Q: What does LDA give for the neutral vanadium vacancy in VIr7 [Fm-3m] (32-atom cell)?
A: The electronic density of states near the Fermi level (within about 0.4 eV) is 0.871 states/eV per atom.

Task: estimate the PBEsol result for a neutral In-on-Pt antisite defect in Sc4PtIn3 [P4/mmm] (32-atom cell).
Answer: electronic density of states near the Fermi level (within about 0.4 eV) 0.843 states/eV per atom